First-principles data

formula	symmetry	system	theory	strain energy [meV per atom]	⟨σ_∥⟩ (tension positive) [GPa]
CsKPdCl4	Pmmm	+1.5% biaxial strain in the (001) plane	BEEF-vdW	0.842	0.357